First-principles data

orthorhombic AcSn2 (Cmcm) by GGA-PBE → density 7.73 g/cm³, energy above competing phases 51 meV/atom, cohesive energy 3.90 eV/atom, states at Fermi level 0.62 per eV per atom
rhombohedral LiGe2P2 (R-3m) by r2SCAN+rVV10 → energy above competing phases 38 meV/atom, states at Fermi level 0.21 per eV per atom
rhombohedral InGeTe3 (R-3) by r2SCAN+rVV10 → hole mass in the heaviest direction 1.01 mₑ, holes' distance to the next band at their edge 0.43 eV, electrons' least distance to the next band, among the states near their edge 0.38 eV, holes' least distance to the next band, among the states near their edge 0.00 eV, mean electron mass within the layers 0.18 mₑ
CaGa2N2 (P63/mmc) by r²SCAN → shear modulus 103 GPa, Young's modulus 246 GPa
orthorhombic CaZnNI (Pmma) by r²SCAN → net magnetic moment 0.00 μB per atom
Rb4Au2O (I4/mmm) by r²SCAN → mean linear thermal expansion at 300 K in the full quasi-harmonic approximation by r2SCAN 40.4 10⁻⁶/K, adiabatic warming under pressure at 300 K by r2SCAN 26.5 K/GPa
HfPt2 (I4/mmm) by r²SCAN → width of the hyperbolic range of photon energy 0.00 eV, chroma C* 4, lightness L* 68, redness a* 3, yellowness b* -2, least plasma energy over polarisations 4.52 eV
YOBr2 (C2/m) by r2SCAN+rVV10 → calculated Kane energy of the transition across the least direct gap 0.01 eV
monoclinic strontium iodate (P21) by r²SCAN → density 5.07 g/cm³, energy above competing phases 44 meV/atom, cohesive energy 3.46 eV/atom [experimental value: Sr(IO3)2 (P-1): density 5.045 g/cm³ (288 K)]
hexagonal BaMo2As2 (P-6m2) by r2SCAN+rVV10 → highest plasma frequency 2.53 eV, ratio of the highest to the middle plasma frequency 4.2
antiperovskite Ce3AlN (Pm-3m) by r²SCAN → formation energy -0.88 eV per atom
SrMgSn2O6 (R3) by r²SCAN → net magnetic moment 0.00 μB per atom
tetragonal TaNi4 (I4/m) by r²SCAN → volume 11.7 Å³ per atom
orthorhombic RbHf2Se6 (Immm) by r2SCAN+rVV10 → density 6.70 g/cm³, energy above competing phases 14 meV/atom, cohesive energy 4.69 eV/atom, states at Fermi level 0.07 per eV per atom
monoclinic Sr2HfSnO6 (P21/m) by r²SCAN → net magnetic moment 0.00 μB per atom
tetragonal Mg6SbPN2 (I4/mmm) by DD-r2SCANH with spin-orbit coupling → calculated band gap 1.83 eV
orthorhombic Na2Li2AgCl5 (Immm) by r2SCAN+rVV10 → volume 19.4 Å³ per atom
tetragonal Rh2PtIn (I4/mmm) by r²SCAN → density 13.81 g/cm³, energy above competing phases 71 meV/atom, cohesive energy 5.00 eV/atom, states at Fermi level 0.96 per eV per atom
monoclinic Cs3InGa2S6 (C2/c) by r2SCAN+rVV10 → volume 31.3 Å³ per atom
monoclinic Ca6Ti5GeO18 (P21/c) by r2SCAN, of the electrons alone, at long wavelengths → refractive index 2.309, birefringence 0.017
orthorhombic K2Zn (Pnma) by r2SCAN+rVV10 → share of sunlight that a flat surface absorbs 31 %, plasmonic quality −ε1/ε2 at 633 nm 1.84, reflectance at 633 nm 67 %, transmittance of daylight through a film 10 nm thick 78 %, contrast of the reflectance between polarisations at 633 nm 26 points
cubic NaIrSnH6 (F-43m) by r²SCAN → calculated band gap 1.62 eV
triclinic NbP3O10 (P-1) by r2SCAN, of the electrons alone, at long wavelengths → refractive index 1.620, birefringence 0.073
LiSrP (P63/mmc) by r2SCAN+rVV10 (remark: with a line 96% as strong at 170 cm⁻¹) → frequency of the strongest infrared line 134 cm⁻¹
hexagonal SrAgBi (P63/mmc) by r2SCAN with spin-orbit coupling → inversion energy by r2SCAN (negative if inverted) -0.89 eV
triclinic Zr3Po3Cl14 (P1) by HSE06 with spin-orbit coupling → band gap with spin-orbit coupling in HSE06 0.96 eV, spin splitting at the valence edge in HSE06 308 meV, Rashba coefficient of the valence edge in HSE06 2.40 eV Å, share of the valence edge's spins on one axis in HSE06 99 %, overall share of the valence edge's spins on one axis in HSE06 99 %, spin splitting at the conduction edge in HSE06 173 meV
tetragonal LaCo2Ge2 (I4/mmm) by r²SCAN → volume 17.3 Å³ per atom
triclinic ordered K0.5Na0.5AlSiO4 (P1) by r²SCAN → formation energy -2.99 eV per atom
rhombohedral NaCaPtAl (R3m) by r²SCAN → density 4.25 g/cm³, cohesive energy 3.67 eV/atom, states at Fermi level 0.522 per eV per atom
cubic Li2MgAl (F-43m) by r²SCAN → formation energy -0.12 eV per atom
xenotime yttrium phosphate by r²SCAN → electronic permittivity 3.12, lowest optical vibration at Γ 116 cm⁻¹, highest vibration at Γ, with the longitudinal shift 1184 cm⁻¹
orthorhombic CsZn2InTe4 (Ama2) by r²SCAN → net magnetic moment 0.00 μB per atom